Calculated properties

1. PbSi₄C₅ in I4̄: PET-MAD-S 1.6 (machine-learned potential) volume 11.7 Å³ per atom
2. ScNbO₄ in Cmmm: MACE-MPA-0 (machine-learned potential) lowest optical phonon at the zone centre (negative if imaginary) -143.7 cm⁻¹
3. L12 FePd₃: DFT-LDA volume 13.6 Å³ per atom
4. ScNbN₂Br₂, two-dimensional structure: MACE-MPA-0 (machine-learned potential) formation energy -1.39 eV per atom
5. Mn₂ZrTiO₆ in R3, (0001) plane strained biaxially by +1.5%: GGA-PBE calculated band gap 1.34 eV
6. Nb2Co2CuAg in Pmma, +4.5% shear strain between [100] and [010]: PET-OMat-S (machine-learned potential) energy relative to the unstrained cell 6.126 meV/atom, shear stress 2.993 GPa
7. LiNiP₃O₉ in R3: GGA-PBE formation energy -1.95 eV per atom
8. Sn₅Si₉ in R3m, using the Ge₅Si₉ cell parameters: GGA-PBEsol mean distance to the nearest neighbour 2.341 Å, mean distance from the Sn site to its 4 nearest neighbours 2.429 Å